{"formula": "technetium cobalt aluminum silicide (TcCoAlSi)", "sg": "F-43m, No. 216", "xc": "DFT-PBEsol", "net spin moment [Bohr magnetons per atom]": 0.0}
{"formula": "niobium indium carbide (Nb2In7C)", "sg": "R-3m, No. 166", "xc": "DFT-PBEsol", "E_f [eV atom⁻¹]": -0.2}